Computed values

HSE06 hybrid DFT run on SnAl2ZnO6 (#146), neutral V_O (site 1 of 2), 40-atom host supercell finished: calculated width of the largest electronic gap close to EF = 2.994 eV, calculated electronic gap between occupied and empty levels = 2.994 eV
GGA-PBEsol run on Sn2Au9W (#1), near pair (remark: doubtful: the reference from which the result counts may be unsound) finished: energy of the pair relative to the two isolated defects = -1.370 eV
GGA-PBEsol run on RuCuAl6 (P2/m), neutral Ru vacancy, 32-atom cell, from the pure elements finished: energy of formation = 1.86 eV
PBEsol+D3 run on Au4K2AsPSe8 (#16) (remark: doubtful: it includes the strain energy of another functional's geometry) finished: KAu2PSe4–KAu2AsSe4 mixing energy (I222 endmembers as reference) = 0.259 meV atom⁻¹